Ge1 Pd9 Zr2 (space group No. 123) by r2SCAN → interband contribution to ε_2 at 3 eV 17, interband contribution to ε_2 at 5 eV 8.7
Bi1 Ca1 Pt1 (space group No. 216) by r²SCAN+rVV10 → interband contribution to ε_2 at 3 eV 16, interband contribution to ε_2 at 5 eV 10